Calculated properties

With AM05, we obtain for an In dopant on a Ti site (site 1 of 2) in La₂Ti₂SiO₉ (C2/m, monoclinic) (1 in 4) (remark: doubtful) a net spin magnetization integrated over the cell of 1 Bohr magnetons.
Calculations on YNbSn (P4/nmm) with HSE06 hybrid DFT yield a density of states within about 0.2 eV of the Fermi energy of 0.817 states/eV per atom.